{"compound": "diffusion of the Si vacancy along the Σ11 (113)[1-10] symmetric tilt grain boundary in fluorite NiSi2", "method": "RPBE", "remark": "not checked against measurements", "segregation energy from the same defect in bulk NiSi2 (negative if bound) [eV]": -0.50}
{"compound": "diffusion of the Ni self-interstitial along the metastable form of the coincidence interface of Si-terminated NiSi2(111) with N-terminated TiN(111)", "system": "coincidence-site match of 7:12 surface cells, θ = 10.9°, TiN strain -2.8%, -2.8%", "method": "r2SCAN", "remark": "this method missed its lab check; an idealized interface; the defect's lowest form includes an antisite, and might come apart; the clean interface may be only metastable", "segregation energy from the same defect in bulk NiSi2 (negative if bound) [eV]": -2.05}